Calculated properties

[r2SCAN shifted to the HSE06 gap] NaSr3SbO6 (R-3c, No. 167): refractive index n (λ → ∞) = 1.81, ε_∞ = 3.26, index of refraction at 589 nm = 1.83, long-wavelength birefringence = 0.009, double refraction for 589 nm light = 0.010, V_d = 45